Simulation summary

Calculations on the dissociation of adsorbed CH3CH2CH2C into adsorbed CH3CH2CHC and H on Ru(10-15) with r²SCAN+rVV10//rev-vdW-DF2 (remark: not checked against measurements) yield a reaction energy (each species adsorbed separately) of -0.38 eV. Calculations on a single Al adatom on uncoated RuAl(110) with transition-state theory on r²SCAN+rVV10 with rev-vdW-DF2's prefactor (remark: this method missed its lab check on barriers; the program warned about an electronic state; the slab's magnetism may be an artefact) yield a rate per path of hopping in the easiest direction (25 °C) of 0.066 s⁻¹, a rate per path of hopping in the easiest direction (100 °C) of 50 s⁻¹, a rate per path of hopping in the easiest direction (250 °C) of 99000 s⁻¹ and a rate per path of hopping in the easiest direction (400 °C) of 6.6e+06 s⁻¹. Calculations on the reaction Y* + 3 F* + 2 SiCl4(g) → Y vacancy + YFCl2(g) + 2 SiFCl3(g) at a top Y atom (originally bonded to 8 F) on YF3(010) (1.66 nm² cell) with ωB97M-V//r²SCAN+rVV10 (remark: r2SCAN+rVV10 missed its lab check on which materials etch) yield an overall reaction energy per atom removed of 5.65 eV. Calculations on a free pair of neutral arsenic and bromine atoms (lowest-energy state found, with respect to the isolated atoms) with scalar-relativistic ωB97M-V (remark: not checked against measurements) yield an interaction energy (0.25 Å apart) of 11672.5 eV, an interaction energy (0.3 Å apart) of 7523.6 eV, an interaction energy (0.35 Å apart) of 5026.1 eV, an interaction energy (0.4 Å apart) of 3516.8 eV, an interaction energy (0.45 Å apart) of 2509.7 eV and an interaction energy (0.5 Å apart) of 1833.1 eV. Calculations on the model's 2 Mo atoms bonded to six Mo and three O in the electrode in a stack of sandwich of non-crystalline Al2O3 between molybdenum (110) slabs enriched in oxygen by 6.2 atoms per nm² with PBEsol on r²SCAN geometries (remark: atoms' shifts narrowly missed their lab check; one small model of the interface; the stack has a lower, rebuilt form) yield a mean initial-state Mo 3d binding-energy shift (relative to the mean line inside the electrode) of 0.63 eV, a lowest initial-state Mo 3d binding-energy shift (relative to the mean line inside the electrode) of 0.62 eV and a highest initial-state Mo 3d binding-energy shift (relative to the mean line inside the electrode) of 0.64 eV. With rev-vdW-DF2, we obtain for CpH adsorbed on Ni/Si-terminated NiSi(010) (axes b < a < c) (remark: this method missed its lab check) an adsorption energy (negative if bound) of -2.32 eV and a formation energy (against CH4(g) and H2(g)) of 3.68 eV. Calculations on an O atom (in Cl3H2HfO3Ti; bonded to H, Hf and Ti) of the adsorbed product of the step Hf-O-H* + TiCl4 → Hf-O-TiCl3* + HCl (earlier: HfCl4 binds at O-H and loses Cl as HCl, then H2O replaces the grafted group's Cl with OH, releasing HCl (three times)) on OH-terminated α-cristobalite SiO2(101) bearing 4.9 single Si–OH groups per square nanometer (adsorbed at an areal density of 0.61/nm²) with r²SCAN ΔSCF on r²SCAN+rVV10 geometries (remark: its lab check passed, but had no case like this; the product may have lower forms) yield a core-level O 1s binding energy (from the vacuum level of the adsorbate-free surface, calibrated to one measured line) of 538.25 eV, a core-level O 1s binding-energy shift (relative to the substrate's own line) of 0.28 eV, an initial-state part of the O 1s shift (relative to the substrate's own line) of 0.55 eV and a final-state (screening) part of the O 1s shift (relative to the substrate's own line) of -0.27 eV. Calculations on [InF4(H2O)2]− in water (octahedral, S = 0) with ωB97M-V/SMD//B3LYP-D4 with no outer waters yield a HOMO energy of -11.618 eV, a LUMO energy (may be a diffuse state) of 0.287 eV, a continuum solvation energy of -397.0 kJ/mol and a dipole moment (about the center of mass) of 15.51 D. With PBEsol on r²SCAN geometries, we obtain for amorphous Zn2SiO4 with one added Al atom (total charge +1, EF halfway between the band edges, sample mean over cells with the metal at each cell's lowest-energy site) (remark: not checked against measurements; a learned potential made the glass) a solution energy (against bulk Al) of -3.87 eV and a solution energy (against a free Al atom) of -7.68 eV. Calculations on interstitial F (F_i) in HfO2 (#29) (μi = μi(pure element) for every species) with r²SCAN with HSE06 band edges (remark: a lower state may be missing; not checked against measurements) yield a formation energy with Fermi level in mid gap of -1.67 eV and a most stable charge with Fermi level in mid gap of -1 e. With a collision-limit estimate on r²SCAN-D4//PBE0-D3(BJ), we obtain for the gas-phase reaction ZrCl3 → ZrCl2 + Cl (remark: not checked against measurements; a ground state's spin is unsure) a log10 of an upper bound on the high-pressure rate constant in s⁻¹ (200 °C) of -39.8, a log10 of an upper bound on the high-pressure rate constant in s⁻¹ (300 °C) of -29.9 and a log10 of an upper bound on the high-pressure rate constant in s⁻¹ (400 °C) of -22.9. Calculations on the gas-phase ligand exchange Cu(iPr-amd) + AlH(CH3)2 → CuH + Al(iPr-amd)(CH3)2 (iPr-amd: N,N'-diisopropylacetamidinate) with PBE0-D3(BJ)//ωB97X-D3(BJ) (remark: not checked against measurements) yield a reaction enthalpy at 298 K of -151.2 kJ/mol. Calculations on InP (F-43m) with Se replacing 3.12% of the P atoms (6.1×10²⁰ cm⁻³) (periodic impurity array (q = 0), undoped r2SCAN+rVV10 latt. params., w/o SOC) with LAK on r²SCAN geometries (remark: the same calculation in HSE06 missed its lab check) yield a rise of the absorption edge (undoped host with as many electrons in rigid bands) of 0.891 eV, an optical effective mass (undoped host with as many electrons in rigid bands) of 0.293 m_e and a unscreened plasma energy (undoped host with as many electrons in rigid bands) of 1.70 eV. Calculations on an O atom (neighbours Ga at 1.99 Å (which has 5 O), In at 2.01 Å (4 O), Zn at 2.02 Å (4 O); 2.78 Å from the defect) at interstitial H (charge -1; as H on metal; nearest metals Zn at 1.6 Å, In at 2.5 Å, Zn at 2.7 Å, Zn at 3.0 Å and In at 3.1 Å) in reduced-density amorphous InGaZnO4 (ρ = 4.75 g cm⁻³) with LAK on r²SCAN geometries (remark: such values missed their lab check; a learned potential made the glass; usually not the lowest form at this charge; includes a lasting rearrangement of the glass) yield a quadrupole coupling C_Q of ¹⁷O of -3.25 MHz and a field-gradient asymmetry η of 0.82. With r²SCAN+rVV10, we obtain for the reaction SiH4(g) → SiH3* + H* (dissociative adsorption) at the two atoms of one dimer (bare Si and bare Si) on otherwise Br-covered Si(001) with a (2×1) reconstruction (2.36 nm² simulation cell) (remark: not checked against measurements) an adsorption energy before reaction (negative if bound) of -0.56 eV and a reaction energy (from the separated reactants to the product) of -2.39 eV. With ωB97X-D3(BJ), we obtain for gaseous Rh(SiH3) (name: (silyl)rhodium) a Rh-Si distance of 2.310 Å. Calculations on O-doped wurtzite AlN with O on 6.25% of anion sites and charge-compensating vacancies on 2.08% of cation sites ((0001) film at -1% biaxial strain, Al47N45O3 cell, single domain) with r²SCAN+rVV10 yield a clamped-ion piezoelectric constant e33 of -0.47 C/m², an internal-strain part of the piezoelectric constant e33 of 1.77 C/m² and a clamped-ion elastic constant C33 of 482 GPa. With PBE0-D3(BJ)//ωB97X-D3(BJ), we obtain for the gas-phase dissociative ionization e⁻ + Mo(cod) → Mo + cod⁺ + 2 e⁻ (cod: 1,5-cyclooctadiene) (remark: not checked against measurements) a thermochemical threshold energy at 0 K of 10.11 eV. With RPBE//r²SCAN+rVV10, we obtain for the reaction SiMe2Cl2 → SiC2H6* + Cl* + Cl* (SiMe2Cl2 = dichlorodimethylsilane) on bare W(110) (1.13 nm² cell) (remark: not checked against measurements) a reaction energy (from the separated reactants to the adsorbed products, with the surface annealed) of -1.60 eV. Calculations on TiAl (amorphous) (quenched from the liquid, stationary atoms) with r²SCAN + Kubo-Greenwood on PBEsol geometries (remark: this method missed its lab check on glasses; a learned potential made the glass) yield a residual resistivity of 194 μΩ cm. With LAK on r²SCAN geometries, we obtain for an In atom (neighbours O at 2.10, 2.13, 2.13, 2.18 and 2.19 Å; H at 2.12 Å; nearest metal Zn at 3.07 Å; 2.12 Å from the defect) at interstitial H (charge 0; as H on metal; nearest metals In at 2.0 Å, In at 2.1 Å, Zn at 3.1 Å, In at 3.2 Å and In at 3.5 Å) in amorphous In-Zn-O with In:Zn = 5:1 (remark: a learned potential made the glass; the structure isn't a minimum in HSE06; this form is never the stable one in HSE06) a net s spin on the atom (in its PAW sphere) of -0.009 electrons, a net p spin on the atom (in its PAW sphere) of 0.000 electrons and a net d spin on the atom (in its PAW sphere) of 0.017 electrons. With CCSD(T)//ωB97X-D3(BJ), we obtain for the reaction PHF(g) + e⁻ → PH⁺(g) + F⁻(g) + e⁻ (remark: not checked against measurements) a thermochemical threshold energy at 0 K of 11.42 eV. Calculations on wurtzite Al0.67Sc0.33N with La on 16.7% of the cation sites ((0001) film at +1% biaxial strain, one quasi-random Al24Sc16La8N48 cell) with r²SCAN+rVV10 yield a volume per cation site of 26.29 Å³, a c/a ratio of 1.477, a mean internal parameter u of 0.4051 and a mean in-plane stress (positive if tensile) of 2.0 GPa. Calculations on the reaction H* + H* → H2(g) (recombinative desorption) at the two atoms of one dimer (Si-H and Ge-H) on H-covered pseudomorphic Si0.75Ge0.25(001)-2×1 with the in-plane lattice of Si, film strain −1.0% (2.36 nm² simulation cell) with rev-vdW-DF2//r²SCAN+rVV10 (remark: r2SCAN+rVV10 missed its lab check on barriers; a higher saddle may lie on the way; one random arrangement of the alloy; other bonds change too; the surface rearranged as it relaxed) yield an activation barrier of 2.05 eV and a reverse barrier (from the adsorbed products) of 0.65 eV.